DFT results

According to r²SCAN+D3(BJ)-ATM, a sheet of GeAs$_{2}$ [#55] (number of layers: 1) has an electron affinity of 3.88 eV.
According to HSE06+D3, a sheet of TeSe$_{2}$ [#12] (3-layer stack) has an electron affinity of 3.87 eV.
According to r2SCAN, a BeZnTe$_{2}$(010) slab [#26] (21.4 Å slab) has an electron affinity of 3.13 eV.
At the PBEsol level, a sheet of CdCl$_{2}$ shows an electron affinity of 3.90 eV.
According to HSE06+D3, a sheet of ScBiSb$_{2}$Se$_{6}$ [#8] (2-layer stack) (remark: doubtful) has an electron affinity of 4.34 eV.
At the HSE06 level, a sheet of Na$_{2}$PdCl$_{6}$ shows an electron affinity of 5.76 eV.
At the r²SCAN-L level, a neutral Te monovacancy (site 2 of 6) in a sheet of InGa$_{2}$Te$_{3}$ (cell size N$_{atoms}$ = 36) (remark: doubtful) shows an electron affinity of 3.76 eV.
At the HISS level, an AgAlO$_{2}$(110) slab [#122] (8.7 Å slab) shows an electron affinity of 3.98 eV.
According to r2SCAN, a sheet of GeP [#166] (number of layers: 1) has an electron affinity of 4.41 eV.
At the N12 level, a (11-20) film of KZnP (t ≈ 8 Å, outermost K atoms replaced with Rb) shows an electron affinity of 1.81 eV.
At the r2SCAN level, the (110) surface of GeSiC [I41md] (4.7 Å film) shows an electron affinity of 3.23 eV.
At the optB86b-vdW level, a (010) film of YAlO$_{3}$ (ca. 11 Å thick, in the ordered crystal's own setting, outermost O sites occupied by S) shows an electron affinity of 4.48 eV.
At the r²SCAN+D4 level, a sheet of SbSe$_{2}$ [#12] (number of layers: 1) shows an electron affinity of 3.91 eV.
At the r²SCAN+D3(BJ) level, a Cs$_{4}$RhO$_{4}$(100) slab [#87] (12.9 Å slab) (remark: not the ground state) shows an electron affinity of 1.01 eV.
According to HSE06, a MgAg$_{2}$SiS$_{4}$(100) slab [#121] (13.7 Å slab) has an electron affinity of 4.71 eV.
According to HSE06, the (100) face of CaH4Pt [Immm] (t_film = 5.8 Å) has an electron affinity of 3.19 eV.